Computed values

* BeCu2PbSe4 [Ama2], +4.5% shear strain between [010] and [001]: BEEF-vdW D(E) averaged from about 0.4 eV below to about 0.4 eV above E_F 0.428 states/eV per atom
* AgPtK₅O₂ [P4/mmm]: PBEsol D(E) averaged from about 0.2 eV below to about 0.2 eV above E_F 1.014 states/eV per atom, isotropic shear modulus μ (Hill approximation) 12.30 GPa, Young's modulus (Voigt–Reuss–Hill average) 31.23 GPa, elastic constant C11 46.46 GPa, elastic constant C12 5.72 GPa, elastic constant C13 8.60 GPa